Simulation summary

According to LDA, neutral V(Si) (next to 1 Mo, 2 Nb, 5 Si and 2 W) in NbWMo₂Si₈ (space group I4/mmm, tetragonal) (pure-element reservoirs, 24-atom supercell) (remark: doubtful: it includes the strain energy of another functional's geometry) has an E_f of 3.46 eV. At the PBEsol level, neutral V(Cu) (site 2 of 3) in NiCu₅Al₆ (space group Cmmm, orthorhombic) (pure-element reservoirs, 36-atom supercell) shows an E_f of 0.09 eV.